DFT results

| formula | method | result |
|---|---|---|
| vertical PtS₂/ZrSeS heterostructure of monolayers | HSE06 with r2SCAN's spin-orbit shift | theoretical bandgap of ZrSeS 1.376 eV; theoretical bandgap of PtS₂ 2.621 eV |
| vertical Mo₀.₅W₀.₅Se₂/PtS₂ heterostructure of monolayers | HSE06 with r2SCAN's spin-orbit shift | theoretical bandgap of PtS₂ 2.621 eV; theoretical bandgap of Mo₀.₅W₀.₅Se₂ 1.759 eV |
| vertical PtO₂/In2Se3-tet heterostructure of monolayers | HSE06 with r2SCAN's spin-orbit shift | theoretical bandgap of In₂Se₃-tet 1.504 eV; theoretical bandgap of PtO₂ 3.429 eV |
| vertical MoSe₂/InSe heterostructure of monolayers | HSE06 with r2SCAN's spin-orbit shift | theoretical bandgap of InSe 2.388 eV; theoretical bandgap of MoSe₂ 1.795 eV |